Computed values

compound  symmetry  case  experiment  theory  remark  net magnetization [μB/atom]
Li2MnF6 (lithium hexafluoromanganate(IV))  P42/mnm, No. 136  (001) in-plane biaxial strain of -0.8%  -  RPBE  -  0.33
VO2 (vanadium dioxide)  I4/mmm, No. 139  -  -  DFT (PBE)  -  0.33
spinel nickel cobaltite  Fd-3m, No. 227  -  saturation moment per atom 0.214 μB (spinel, 0 K)  DFT (PBEsol)  -  0.29
Hf3VS8  P-3m1  -2% biaxial strain in the (0001) plane  -  rVV10  -  0.08
maricite NaMnPO4  Pnma  -1% biaxial strain in the (100) plane  -  r2SCAN+rVV10  not the ground state  0.71
Al3Ru2Ti3  Pmm2, No. 25  +1.6% strain applied along the [100] axis  -  r2SCAN meta-GGA  -  0.22
Fe3TeO6  R3, No. 146  +1.5% strain applied along the [0001] axis  -  r2SCAN meta-GGA  -  0.42
CuV2Se4  Fd-3m  on the lattice of CuCr2Se4  -  HSE03  -  0.44
WVO5  Pmn21, No. 31  spins antiparallel between neighbouring (001) planes  -  PBE+U  -  0.00
VOSe  Cmmm, No. 65  -2.4% strain applied along the [100] axis  -  DFT (PBEsol)  -  0.34
ordered MnZr0.5Ti0.5O3  R3, No. 146  (0001) in-plane biaxial strain of +1.2%  -  LDA+U  not the ground state  1.00
PdFe3Li3O8  R-3m, No. 166  -  -  DFT-LDA  -  0.89